DFT results

Within r2SCAN, Sr2LaV2O7 (001) (space group I4/mmm) is found to have a surface formation energy of 0.78 J/m^2. Pt2BiS (111) (space group P4/nmm) was studied in r2SCAN, where its surface formation energy equals 0.03 J/m^2.